Task: estimate the rVV10 result for a two-dimensional crystal of MnFeCl₄ (C2/m, no. 12) (1 ML).
Answer: magnetic moment 1.50 μB per atom